DFT results

## CH3C(CH2)CHC(CH3)CH2O(ads) → CH3C(CH)CHC(CH3)CH2O(ads) + H(ads) on the Ru(10-11) surface
optB88-vdW//rev-vdW-DF2 results
remark: the same calculation in rev-vdW-DF2 missed its lab check
forward barrier Ea,fwd, referenced to the adsorbed reactant: 0.41 eV